DFT results

rutile SnO2 (P42/mnm) / HSE06 (remark: doubtful: two programs disagree under PBEsol) / computed band gap: 2.90 eV [measured: band gap = 3.5 eV (rutile)]
Ca2Mg2TaNbN6 (P1), 2 + 2 superlattice / PBEsol / average volume per atom: 13.8 Å³/atom
LuKF4 (P4/mmm) / HSE06 / computed band gap: 8.49 eV
HfBiTe, two-dimensional (2D) nanosheet, 180°-twisted bilayer, Te-on-Bi stacking / N12-SX / electronic DOS in a window of about ±0.2 eV centered on the Fermi energy: 0.350 states/eV per atom
Zr2CoNiGe2 (P21/c), 2 + 2 superlattice / r2SCAN / average volume per atom: 15.4 Å³/atom
LiCuAl$_2$Se$_2$S$_2$ (C2, #5), 1/1 superlattice / HSE06 / directionally averaged hole effective mass (harmonic mean): 1.103 m0
Sb$_2$SSe$_2$, two-dimensional (2D) nanosheet, 180°-twisted bilayer, Se-on-Se stacking / r²SCAN+D4 / ionization potential (IP): 5.45 eV
Sr$_2$SiGeO$_6$ (P4/mmm, #123), 1/1 superlattice / SevenNet-l3i5 (machine-learned potential) / bulk modulus: 182 GPa
RbKCu2C4 (P-4m2), 1 + 1 superlattice / LDA (remark: doubtful: it relaxed to a cell whose proportions differ from the given one's by over 8%) / static k value: 7.3
CrFeIr$_6$ (P4/mmm, #123), 1/1 superlattice / SevenNet-0 (machine-learned potential) / enthalpy of formation: -0.17 eV atom⁻¹
YAgO$_2$ (P6$_3$/mmc, #194) / LDA (remark: doubtful: it includes the strain energy of another functional's geometry) / enthalpy of formation: -2.52 eV atom⁻¹
Hf$_2$CTe (R3m, #160) / PBEsol / computed band gap: 0.00 eV
NaLiCa$_2$Cl$_6$ (R3, #146), 1/1 superlattice / MN12-SX / computed band gap: 6.49 eV
RhAuIn4 (P4/mmm) / PET-MAD-S 1.6 (machine-learned potential) / Hill shear modulus: 19.01 GPa / Hill Young's modulus E$_H$: 52.85 GPa / C$_{11}$: 102.9 GPa / C$_{12}$: 68.70 GPa / C$_{13}$: 67.52 GPa / C$_{33}$: 105.6 GPa
CsRbCd$_2$SbBi (Pma2, #28), 2/2 superlattice / r2SCAN / computed band gap: 0.00 eV
yttrium dialuminide (Fd$\bar{3}$m, #227) / r2SCAN / electronic DOS in a window of about ±0.4 eV centered on the Fermi energy: 0.494 states/eV per atom
Ti$_2$CrWMn$_2$ (P4mm, #99), 1/1 superlattice / HSE06 / electronic DOS in a window of about ±0.4 eV centered on the Fermi energy: 0.428 states/eV per atom / Hill shear modulus: 126.7 GPa / Hill Young's modulus E$_H$: 321.1 GPa / polycrystalline Poisson's ratio ν (Hill average): 0.267 / polycrystalline longitudinal elastic wave velocity v$_l$: 6.565 km/s / polycrystalline transverse sound velocity: 3.700 km/s
BaSrNi$_2$S$_6$ (P$\bar{3}$m1, #164), 2/2 superlattice / r2SCAN / average volume per atom: 21.0 Å³/atom
TaNbCr2C2 (P3m1) / TPSS / electronic DOS in a window of about ±0.4 eV centered on the Fermi energy: 0.508 states/eV per atom
Ta6AlGa (C2/m), 2 + 2 superlattice / r2SCAN / average volume per atom: 17.3 Å³/atom
KDyO2 (R-3m) / MS-B86bl / net magnetic moment μ: 1.25 Bohr magnetons per atom
Zr6SnPb (P-6m2), 1 + 1 superlattice / r²SCAN-L (remark: doubtful: it includes the strain energy of another functional's geometry) / enthalpy of formation: -0.25 eV atom⁻¹
B2 HfRh / HSE06 / electronic DOS in a window of about ±0.4 eV centered on the Fermi energy: 0.603 states/eV per atom
SbP$_5$ (Cm, #8) / r2SCAN (remark: doubtful: it includes the strain energy of another functional's geometry) / enthalpy of formation: 0.14 eV atom⁻¹